compound & space group & case & functional & result \\
\hline
Y$_{3}$Au$_{2}$Al$_{4}$ intermetallic & C2/m, No. 12 & 197Au nuclear gamma resonance (NGR) spectrum & r2SCAN & quadrupole splitting (Au) 3.74 mm/s; field gradient Vzz (Au) 34.8 ×10²¹ V/m²; field gradient's asymmetry (Au) 0.28 \\
YAu$_{2}$Zn$_{2}$Ga intermetallic & P-3m1, No. 164 & 197Au nuclear gamma resonance (NGR) spectrum & r2SCAN & quadrupole splitting (Au) 1.99 mm/s; field gradient Vzz (Au) 18.7 ×10²¹ V/m²; field gradient's asymmetry (Au) 0.00 \\
Y6AuP2Se3 & C2/m & 197Au Mössbauer spectrum & r2SCAN & quadrupole splitting (Au) 1.93 mm/s; field gradient Vzz (Au) 16.7 ×10²¹ V/m²; field gradient's asymmetry (Au) 0.73 \\
yttrium iridium germanide Y$_{2}$Ir$_{2}$Ge & C2/c, No. 15 & 193Ir nuclear gamma resonance (NGR) spectrum & r2SCAN & quadrupole splitting (Ir) -5.34 mm/s; field gradient Vzz (Ir) -30.8 ×10²¹ V/m²; field gradient's asymmetry (Ir) 0.89 \\